Computed values

Crystal & Symmetry & Functional & Result \\
\hline
ordered Sn$_{0.2}$Si$_{0.8}$C & Imm2, No. 44 & DFT-PBEsol & highest phonon frequency at q = 0 for the cell used in the calculation 863.4 cm^-1; hole effective mass (harmonic mean over directions) 0.581 m_e \\
Zn5CdO6 & R32 & DFT-PBEsol & highest phonon frequency at q = 0 for the cell used in the calculation 574.7 cm^-1 \\